First-principles data

Compound & Symmetry & System & Theory & Result \\
\hline
CrSi2 & P6_422, #181 & -0.75% equibiaxial strain in (0001) & DFT (PBEsol) & elastic strain energy 1.918 meV/atom; mean biaxial stress (tension positive) -3.549 GPa \\
FeCoB2 & Pmn2_1, #31 & +1.5% equibiaxial strain in (001) & DFT (PBE) & atomic volume 8.0 A^3/atom \\